Calculated properties

Within BEEF-vdW, Nb substituting for W in Ba2La2ZnW2O12 (R-3) (1 in 4) (remark: doubtful: it includes the strain energy of another functional's geometry) is found to have a substitution energy of 0.37 eV.
Within BEEF-vdW, the (010) surface of Ca3Ag2Ge4 (C2/m) (4.4 Å film) is found to have a work function of 3.63 eV.